DFT results

CH4 adsorbed on α-cristobalite SiO2(101) with 4.9 F per nm², coverage 0.61 per nm², intact by r2SCAN+rVV10 → deformation energy of the surface 0.00 eV, deformation energy of the adsorbate 0.00 eV, interaction energy of the deformed adsorbate and surface -0.16 eV, nonlocal dispersion term of the adsorption energy -0.10 eV, zero-point energy change on adsorption 0.03 eV, highest harmonic wavenumber of the adsorbate 3151 cm-1
Hf(NMe2)4 adsorbed on bare Ir(111), coverage 0.98 per nm², intact by r2SCAN+rVV10 → deformation energy of the surface 0.38 eV, deformation energy of the adsorbate 3.05 eV, interaction energy of the deformed adsorbate and surface -7.47 eV, nonlocal dispersion term of the adsorption energy -1.52 eV
AlI3 adsorbed on hydroxylated α-Al2O3(0001), with 15.3 bridging OH per nm², coverage 0.73 per nm², intact by r2SCAN+rVV10 → deformation energy of the surface 2.06 eV, deformation energy of the adsorbate 2.74 eV, interaction energy of the deformed adsorbate and surface -7.82 eV, nonlocal dispersion term of the adsorption energy -0.60 eV, zero-point energy change on adsorption 0.02 eV, highest harmonic wavenumber of the adsorbate 475 cm-1
ZrCl4 adsorbed on Ge(100)-(2×1), with one H on each dimer atom, coverage 0.78 per nm², intact by r2SCAN+rVV10 → deformation energy of the surface 0.03 eV, deformation energy of the adsorbate 0.10 eV, interaction energy of the deformed adsorbate and surface -0.70 eV, nonlocal dispersion term of the adsorption energy -0.40 eV, zero-point energy change on adsorption 0.01 eV, highest harmonic wavenumber of the adsorbate 411 cm-1
BCl3 on the rutile SnO2(110) facet, hydroxylated with 4.7 terminal and 4.7 bridging OH per nm², coverage 0.78 per nm², intact by r2SCAN+rVV10 → deformation energy of the surface 1.03 eV, deformation energy of the adsorbate 1.63 eV, interaction energy of the deformed adsorbate and surface -3.97 eV, nonlocal dispersion term of the adsorption energy -0.33 eV, zero-point energy change on adsorption 0.03 eV, highest harmonic wavenumber of the adsorbate 966 cm-1
Hf(OiPr)4 adsorbed on TiN(111), with a full layer of NH in the places of the next N, coverage 0.68 per nm², intact by r2SCAN+rVV10 (remark: an idealized termination) → deformation energy of the surface 0.90 eV, deformation energy of the adsorbate 2.67 eV, interaction energy of the deformed adsorbate and surface -5.07 eV, nonlocal dispersion term of the adsorption energy -1.27 eV
AlMe3 adsorbed on bare β-Ga2O3(010), coverage 0.73 per nm², intact by r2SCAN+rVV10 (remark: partly dissociated, with a bond stretched by over 18%; the surface is metastable, as it has a lower form; at best metastable, as a reacted form is lower in r2SCAN+rVV10) → deformation energy of the surface 1.20 eV, deformation energy of the adsorbate 2.48 eV, interaction energy of the deformed adsorbate and surface -6.40 eV, nonlocal dispersion term of the adsorption energy -0.42 eV
HfI4/(2×1)-O/W(110) with half a monolayer of threefold-site O, coverage 0.88 per nm², intact by r2SCAN+rVV10 → deformation energy of the surface 0.96 eV, deformation energy of the adsorbate 2.38 eV, interaction energy of the deformed adsorbate and surface -6.78 eV, nonlocal dispersion term of the adsorption energy -1.17 eV, zero-point energy change on adsorption 0.02 eV, highest harmonic wavenumber of the adsorbate 196 cm-1
CoCp(CO)2 adsorbed on Si(111), with one H on each top Si atom, coverage 0.87 per nm², intact by r2SCAN+rVV10 → deformation energy of the surface 0.00 eV, deformation energy of the adsorbate 0.00 eV, interaction energy of the deformed adsorbate and surface -0.37 eV, nonlocal dispersion term of the adsorption energy -0.30 eV
octafluorocyclobutane adsorbed on a free monolayer of h-BN, coverage 0.74 per nm², intact by r2SCAN+rVV10 → deformation energy of the surface 0.00 eV, deformation energy of the adsorbate 0.01 eV, interaction energy of the deformed adsorbate and surface -0.34 eV, nonlocal dispersion term of the adsorption energy -0.25 eV
HfCp2Cl2 adsorbed on Ru(0001), with a quarter layer of O in hcp hollows (2×2), coverage 0.99 per nm², intact by r2SCAN+rVV10 → deformation energy of the surface 0.28 eV, deformation energy of the adsorbate 1.62 eV, interaction energy of the deformed adsorbate and surface -4.27 eV, nonlocal dispersion term of the adsorption energy -1.10 eV
SiF4 adsorbed on amorphous InGaZnO4 with 6.9 OH per nm², coverage 0.86 per nm², intact by r2SCAN+rVV10 (remark: one small patch, and a learned potential made the glass; the surface is metastable, as it has a lower form; a bond of the surface opens) → deformation energy of the surface 2.31 eV, deformation energy of the adsorbate 4.28 eV, interaction energy of the deformed adsorbate and surface -8.03 eV, nonlocal dispersion term of the adsorption energy -0.32 eV, zero-point energy change on adsorption 0.02 eV, highest harmonic wavenumber of the adsorbate 947 cm-1
B2H6 on fluorinated wurtzite ZnO(10-10), surface F density 11.9 × 10¹⁴ cm⁻², coverage 0.75 per nm², intact by r2SCAN+rVV10 (remark: the surface is metastable, as it has a lower form; at best metastable, as a reacted form is lower in r2SCAN+rVV10) → deformation energy of the surface 0.10 eV, deformation energy of the adsorbate 0.02 eV, interaction energy of the deformed adsorbate and surface -0.52 eV, nonlocal dispersion term of the adsorption energy -0.20 eV
GaMe3 adsorbed on a free sheet of graphene, coverage 0.77 per nm², intact by r2SCAN+rVV10 → deformation energy of the surface 0.00 eV, deformation energy of the adsorbate 0.01 eV, interaction energy of the deformed adsorbate and surface -0.51 eV, nonlocal dispersion term of the adsorption energy -0.30 eV
AlCl3 adsorbed on the β-Si3N4(0001) surface bearing 6.0 Cl and 6.0 NH groups per nm², coverage 0.67 per nm², intact by r2SCAN+rVV10 → deformation energy of the surface 0.09 eV, deformation energy of the adsorbate 0.16 eV, interaction energy of the deformed adsorbate and surface -0.74 eV, nonlocal dispersion term of the adsorption energy -0.26 eV, zero-point energy change on adsorption 0.02 eV, highest harmonic wavenumber of the adsorbate 590 cm-1
atomic H adsorbed on amorphous Si2N2O with 1.7 NH2, 3.4 OH and 3.4 NH per nm², coverage 0.85 per nm² by r2SCAN+rVV10 (remark: one small patch, and a learned potential made the glass; the surface is metastable, as it has a lower form) → deformation energy of the surface 0.01 eV, interaction energy of the deformed adsorbate and surface -0.18 eV, nonlocal dispersion term of the adsorption energy -0.05 eV, zero-point energy change on adsorption 0.05 eV, highest harmonic wavenumber of the adsorbate 399 cm-1
AlMe2Cl adsorbed on fluorinated bixbyite Y2O3(111), with 9.3 F per nm², coverage 0.52 per nm², intact by r2SCAN+rVV10 (remark: one of several forms of this termination) → deformation energy of the surface 0.49 eV, deformation energy of the adsorbate 0.65 eV, interaction energy of the deformed adsorbate and surface -3.80 eV, nonlocal dispersion term of the adsorption energy -0.36 eV
AlMe3 adsorbed on InP(100)-(2×2), ending in P dimers with one H each, coverage 0.72 per nm², intact by r2SCAN+rVV10 (remark: at best metastable, as a reacted form is lower in r2SCAN+rVV10) → deformation energy of the surface 0.10 eV, deformation energy of the adsorbate 0.24 eV, interaction energy of the deformed adsorbate and surface -1.45 eV, nonlocal dispersion term of the adsorption energy -0.32 eV
atomic N adsorbed on Si0.5Ge0.5(100)-(2×1), with one H on each dimer atom, coverage 0.82 per nm² by r2SCAN+rVV10 (remark: one random arrangement of the alloy; at best metastable, as a reacted form is lower in r2SCAN+rVV10; a bond of the surface opens) → deformation energy of the surface 1.29 eV, interaction energy of the deformed adsorbate and surface -5.53 eV, nonlocal dispersion term of the adsorption energy -0.07 eV, zero-point energy change on adsorption 0.10 eV, highest harmonic wavenumber of the adsorbate 1059 cm-1
RuCp2 adsorbed on amorphous HfO2 with 6.7 F per nm², coverage 0.84 per nm², intact by r2SCAN+rVV10 (remark: one small patch, and a learned potential made the glass; the surface is metastable, as it has a lower form) → deformation energy of the surface 0.26 eV, deformation energy of the adsorbate 0.16 eV, interaction energy of the deformed adsorbate and surface -1.52 eV, nonlocal dispersion term of the adsorption energy -0.69 eV
N2O adsorbed on fluorinated rutile TiO2(110), with 5.2 terminal F and 5.2 bridging F per nm², coverage 0.87 per nm², intact by r2SCAN+rVV10 (remark: the surface is metastable, as it has a lower form) → deformation energy of the surface 0.00 eV, deformation energy of the adsorbate 0.00 eV, interaction energy of the deformed adsorbate and surface -0.23 eV, nonlocal dispersion term of the adsorption energy -0.12 eV, zero-point energy change on adsorption 0.02 eV, highest harmonic wavenumber of the adsorbate 2349 cm-1
C2H6/θ-TaN(0001) with a full monolayer of NH on the next-layer N positions, coverage 1.12 per nm², intact by r2SCAN+rVV10 (remark: an idealized termination) → deformation energy of the surface 0.00 eV, deformation energy of the adsorbate 0.00 eV, interaction energy of the deformed adsorbate and surface -0.24 eV, nonlocal dispersion term of the adsorption energy -0.18 eV
F adatom on clean NiAl(110), coverage 1.08 per nm² by r2SCAN+rVV10 → deformation energy of the surface 0.18 eV, interaction energy of the deformed adsorbate and surface -4.84 eV, nonlocal dispersion term of the adsorption energy -0.04 eV, zero-point energy change on adsorption 0.05 eV, highest harmonic wavenumber of the adsorbate 751 cm-1
atomic H adsorbed on bare WC(0001), ending in W, coverage 1.14 per nm² by r2SCAN+rVV10 → deformation energy of the surface 0.03 eV, interaction energy of the deformed adsorbate and surface -3.56 eV, nonlocal dispersion term of the adsorption energy -0.04 eV, zero-point energy change on adsorption 0.21 eV, highest harmonic wavenumber of the adsorbate 1153 cm-1
SiH3(NMe2) adsorbed on bare AlN(10-10), coverage 1.08 per nm², intact by r2SCAN+rVV10 (remark: at best metastable, as a reacted form is lower in r2SCAN+rVV10) → deformation energy of the surface 1.31 eV, deformation energy of the adsorbate 3.23 eV, interaction energy of the deformed adsorbate and surface -6.69 eV, nonlocal dispersion term of the adsorption energy -0.45 eV
atomic F adsorbed on bare RuAl(110), coverage 1.00 per nm² by r2SCAN+rVV10 → deformation energy of the surface 0.18 eV, interaction energy of the deformed adsorbate and surface -4.81 eV, nonlocal dispersion term of the adsorption energy -0.08 eV, zero-point energy change on adsorption 0.04 eV, highest harmonic wavenumber of the adsorbate 605 cm-1
HexSH adsorbed on 4H-SiC(0001), with one OH on each top Si atom, coverage 0.56 per nm², intact by r2SCAN+rVV10 (remark: an idealized termination) → deformation energy of the surface 0.06 eV, deformation energy of the adsorbate 0.01 eV, interaction energy of the deformed adsorbate and surface -0.69 eV, nonlocal dispersion term of the adsorption energy -0.42 eV
AlMe2Cl adsorbed on a free monolayer of WSe2, coverage 0.66 per nm², intact by r2SCAN+rVV10 → deformation energy of the surface 0.01 eV, deformation energy of the adsorbate 0.12 eV, interaction energy of the deformed adsorbate and surface -0.70 eV, nonlocal dispersion term of the adsorption energy -0.34 eV
Nb(OEt)5 adsorbed on bare Cu(111), coverage 0.67 per nm², intact by r2SCAN+rVV10 → deformation energy of the surface 0.12 eV, deformation energy of the adsorbate 1.13 eV, interaction energy of the deformed adsorbate and surface -3.03 eV, nonlocal dispersion term of the adsorption energy -1.17 eV
tetrakis(dimethylamido)hafnium adsorbed on bare Rh(111), coverage 1.01 per nm², intact by r2SCAN+rVV10 → deformation energy of the surface 0.62 eV, deformation energy of the adsorbate 1.29 eV, interaction energy of the deformed adsorbate and surface -5.96 eV, nonlocal dispersion term of the adsorption energy -1.51 eV
AlMe2Cl adsorbed on bare zinc-blende ZnS(110), coverage 0.82 per nm², intact by r2SCAN+rVV10 → deformation energy of the surface 0.39 eV, deformation energy of the adsorbate 0.57 eV, interaction energy of the deformed adsorbate and surface -2.57 eV, nonlocal dispersion term of the adsorption energy -0.36 eV
NH2 adsorbed on the clean Ta(110) surface, coverage 0.81 per nm², intact by r2SCAN+rVV10 → deformation energy of the surface 0.11 eV, deformation energy of the adsorbate 0.01 eV, interaction energy of the deformed adsorbate and surface -4.22 eV, nonlocal dispersion term of the adsorption energy -0.17 eV, zero-point energy change on adsorption 0.12 eV, highest harmonic wavenumber of the adsorbate 3390 cm-1